compound & space group & method & electron effective mass m* [m0] \\
\hline
SnSi7 & I-42m & DFT (LDA) & 0.26 \\